Computed values

[r2SCAN+rVV10] H-terminated 2×1 surface of 3C-SiC(001), neutral Ge atom on Si's site, 1.52 nm² cell: average Ge-host bond distance d_avg (surface atomic layer) = 2.47 Å, mean Ge–host bond length in the third atomic layer (between the dimer rows) = 1.96 Å, d̄(Ge–host), third layer, under-row site = 2.45 Å, mean bond length of Ge to its host neighbors in the ninth layer = 1.95 Å